ordered Ga0.25Al0.75As (Pmn21) by r²SCAN+rVV10 -> ΔHf -0.56 eV atom⁻¹